First-principles data

amorphous SiO₂ with 4.1 OH/nm², reaction O-H* + HfCp2Cl2 → O-Hf(C5H5)2Cl* + HCl (HfCp2Cl2 = dichlorobis(cyclopentadienyl)hafnium) at a full inhibitor layer of (dimethylamino)trimethylsilane (bound by SiMe3(NMe2) + H* → SiC3H9* + C2H7N; 2.8 per nm²), less one molecule per cell,, A = 1.45 nm² per cell by r2SCAN+rVV10 (remark: not checked against measurements; one patch of a glass that a learned potential made; the slab has a lower form) => ETS relative to the separated reactants 0.69 eV, activation barrier relative to the adsorbed state 1.53 eV, ΔETS, inhibited minus uninhibited surface, each at its best site 1.13 eV, reaction energy from the separated reactants to the adsorbed products 0.63 eV, net reaction energy with reactants and products at infinite separation 1.01 eV
amorphous HfO₂ with 6.7 OH/nm², reaction O-[C3H7Cl2Si]* + HfCp(NMe2)3 → O-Hf(C5H5)(NMe2)2* + [C3H7Cl2Si]NMe2* (HfCp(NMe2)3 = (cyclopentadienyl)tris(dimethylamido)hafnium) at a full inhibitor layer of trichloro(propyl)silane (bound by Si(nPr)Cl3 + H* → SiC3H7Cl2* + HCl; 2.5 per nm²), less one molecule per cell,, A = 1.19 nm² per cell by r2SCAN+rVV10 (remark: not checked against measurements; one patch of a glass that a learned potential made) => ETS relative to the separated reactants 0.95 eV, activation barrier relative to the adsorbed state 2.03 eV
amorphous TiO₂ with 4.1 OH/nm², reaction O-H* + MoCl5 → O-MoCl4* + HCl at a full inhibitor layer of bis(dimethylamino)dimethylsilane (bound by SiMe2(NMe2)2 + H* → SiC4H12N* + C2H7N; 2.0 per nm²), less one molecule per cell,, A = 1.46 nm² per cell by HSE06-D3(BJ)//r2SCAN+rVV10 (remark: not checked against measurements; one patch of a glass that a learned potential made) => ETS relative to the separated reactants -0.61 eV, activation barrier relative to the adsorbed state 1.04 eV, ΔETS, inhibited minus uninhibited surface, each at its best site 0.51 eV, reaction energy from the separated reactants to the adsorbed products -1.63 eV, net reaction energy with reactants and products at infinite separation -1.22 eV
clean Cu(111), reaction CoCp2 → Co(C5H5)* + C5H5* (CoCp2 = bis(cyclopentadienyl)cobalt) at a full inhibitor layer of acetylacetone (enol) (bound by Hacac → C5H7O2* + ½ H2; 2.7 per nm²), A = 1.48 nm² per cell by optB88-vdW//r2SCAN+rVV10 (remark: not checked against measurements; a spectator ligand has slipped on or left its metal; from a constrained structure, not a true saddle; the inhibitors move aside, over an unknown barrier) => ETS relative to the separated reactants 0.98 eV, activation barrier relative to the adsorbed state 1.89 eV, ΔETS, inhibited minus uninhibited surface, each at its best site 0.36 eV
clean C54-TiSi₂(001) surface, reaction [C5H4N]* + Ru(tmm)(CO)3 → [C5H4N]Ru(tmm)(CO)2* + CO (Ru(tmm)(CO)3 = tricarbonyl(trimethylenemethane)ruthenium) at a full inhibitor layer of pyridine (bound by pyridine → C5H4N* + H*; 3.8 per nm²), A = 1.57 nm² per cell by rev-vdW-DF2//r2SCAN+rVV10 (remark: not checked against measurements; from a constrained structure, not a true saddle; the slab has a lower form) => ETS relative to the separated reactants 3.62 eV, activation barrier relative to the adsorbed state 4.19 eV
amorphous Si₃N₄, surface groups: 4.3 NH₂/nm² + 4.3 NH/nm², reaction [C5H7O2]* + Ru(EtCp)(NC4H4) → EtCp* + [C5H7O2]Ru(NC4H4) (Ru(EtCp)(NC4H4) = (ethylcyclopentadienyl)(pyrrolyl)ruthenium) at a full inhibitor layer of acetylacetone (enol) (bound by Hacac + NH2* → C5H7O2* + NH3; 3.4 per nm²), A = 1.16 nm² per cell by r2SCAN+rVV10 (remark: not checked against measurements; from a constrained structure, not a true saddle; its edge-sharing tetrahedra may be unusually reactive; one patch of a glass that a learned potential made; the slab has a lower form) => ETS relative to the separated reactants 6.69 eV, activation barrier relative to the adsorbed state 7.42 eV
clean Ru(0001), reaction [I]* + Ru(EtCp)2 → EtCp* + [I]Ru(EtCp) (Ru(EtCp)2 = bis(ethylcyclopentadienyl)ruthenium) at a full inhibitor layer of iodoethane (bound by EtI → C2H4* + I* + ½ H2; 2.5 per nm²), A = 1.57 nm² per cell by r2SCAN+rVV10 (remark: not checked against measurements; from a constrained structure, not a true saddle) => ETS relative to the separated reactants 2.24 eV, activation barrier relative to the adsorbed state 3.22 eV
pristine TiN(100), reaction RuO4 → RuO3* + O* at a full inhibitor layer of 1,2,4-triazole (bound by triazole → C2H2N3* + ½ H2; 5.6 per nm²), less one molecule per cell,, A = 1.78 nm² per cell by optB88-vdW//r2SCAN+rVV10 (remark: not checked against measurements; from a constrained structure, not a true saddle) => ETS relative to the separated reactants -4.22 eV, activation barrier relative to the adsorbed state 0.60 eV, ΔETS, inhibited minus uninhibited surface, each at its best site 1.84 eV
amorphous Al₂O₃ with 7.2 OH/nm², reaction B2H6 → B2H6* (in which its B-H bond parts), A = 1.11 nm² per cell by optB88-vdW//r2SCAN+rVV10 (remark: r2SCAN+rVV10 missed its lab check on barriers; one patch of a glass that a learned potential made; the slab has a lower form) => ETS relative to the separated reactants -0.13 eV
bare W(110), reaction Hf(MeCp)2Me2 → C14H19Hf* + H* (by C-H scission; Hf(MeCp)2Me2 = dimethylbis(methylcyclopentadienyl)hafnium) at a full inhibitor layer of aniline (bound by aniline → C6H6N* + ½ H2; 2.0 per nm²), 1.48 nm² cell by rev-vdW-DF2//r2SCAN+rVV10 (remark: not checked against measurements; an unconfirmed saddle) => ETS relative to the separated reactants 0.05 eV, activation barrier relative to the adsorbed state 0.98 eV, ΔETS, inhibited minus uninhibited surface, each at its best site 2.11 eV
clean Mo(110), reaction Mo(cht)(CO)3 → Mo(cht)(CO)2* + CO* (Mo(cht)(CO)3 = tricarbonyl(cycloheptatriene)molybdenum) at a full inhibitor layer of trimethoxy(propyl)silane (bound by Si(nPr)(OMe)3 → SiC5H13O2* + CH2O* + ½ H2; 2.0 per nm²), less one molecule per cell,, A = 1.54 nm² per cell by optB88-vdW//r2SCAN+rVV10 (remark: not checked against measurements; a spectator ligand has slipped on or left its metal; an unconfirmed saddle; the inhibitors move aside, over an unknown barrier) => ETS relative to the separated reactants -5.25 eV, ΔETS, inhibited minus uninhibited surface, each at its best site -0.60 eV
glassy SiO_x at x = 1.5 (Si₄₄O₆₆ structural model), reaction Si-Si + H2O → Si-OH + H-Si of one molecule with one Si-Si bond, at one 2.41 Å bond picked for a low transition state, with the attacked Si bonded to 2 O and 2 Si, and the leaving Si to 4 Si at angles of 97°, 118° and 121° to the bond by r2SCAN on r2SCAN+rVV10 geometries (remark: barely checked against measurements; the glass is a bond-switching model; probably about 0.2 eV too low, to judge by coupled cluster on molecules) => ΔE‡ (relative to the separated gas molecule and glass) 1.35 eV, activation energy relative to the molecule's lowest-energy state next to the bond 1.22 eV
glassy HfSiO₄, reaction Hf-O + NH3 → Hf-NH2 + H-O of one molecule with one Hf-O bond, one representative bond, d(Hf–O) = 2.16 Å, forming ∠Hf–O–Hf = 90° and 147°, attacked Hf bound to 7 O, leaving O to 3 Hf by rev-vdW-DF2 on r2SCAN+rVV10 geometries (remark: barely checked against measurements; a learned potential made the glass; other bonds change too; probably about 0.2 eV too low, to judge by coupled cluster on molecules; the search is unsure in glasses with a metal; the attacked bond doesn't fully break) => ΔE‡ (relative to the separated gas molecule and glass) 1.30 eV
bare Co(0001), reaction HfCl4 → HfCl3* + Cl* at a full inhibitor layer of aniline (bound by aniline → C6H6N* + ½ H2; 2.0 per nm²), less one molecule per cell,, 1.47 nm² cell by rev-vdW-DF2//r2SCAN+rVV10 (remark: not checked against measurements; an unconfirmed saddle) => ETS relative to the separated reactants -2.15 eV, activation barrier relative to the adsorbed state 0.09 eV, ΔETS, inhibited minus uninhibited surface, each at its best site -0.41 eV
amorphous SiC:H dielectric whose H atomic fraction is 42% (represented by Si₄₀C₄₄H₆₀), reaction Si-C + HF → Si-F + H-C of one molecule with one Si-C bond, for one 1.9 Å bond chosen for a low-energy transition state, attacked Si bonded to 4 C, leaving C bonded to 4 Si at 84°, 104° and 136° to that bond by PBE0-D3(BJ) on r2SCAN+rVV10 geometries (remark: barely checked against measurements; the glass is a bond-switching model; probably about 0.2 eV too low, to judge by coupled cluster on molecules) => ΔE‡ (relative to the separated gas molecule and glass) 0.72 eV, activation energy relative to the molecule's lowest-energy state next to the bond 1.09 eV